Calculations on Cd2ZnTe3 (P3m1) with DFT-HSE06 yield a calculated bandgap of 1.68 eV.
With DFT-HSE06, we obtain for ordered Ba0.25Sr0.75Se0.25Te0.75 (Amm2) (-1% biaxial strain in the (010) plane) a calculated bandgap of 2.40 eV.
With DFT-HSE06, we obtain for Ga2 Sb1 Y1 (P4/mmm) a calculated bandgap of 0.00 eV.
Calculations on Sc4ZrHg (P4/mmm) with DFT-PBEsol yield a calculated bandgap of 0.00 eV.
Calculations on C22H12O2 (P1) with r2SCAN0 yield a calculated bandgap of 2.72 eV.
Calculations on I6 Na1 Ta1 (C2/m) (-2% biaxial strain in the (010) plane) with rev-vdW-DF2 yield a calculated bandgap of 0.84 eV.
Calculations on Ag1 Ca2 Cu1 F2 S2 (P-4m2) (on the lattice of Sr2AgCuS2F2) with B1WC yield a calculated bandgap of 2.01 eV.
Calculations on CsCl-type RuGa with HSEsol yield a calculated bandgap of 0.00 eV.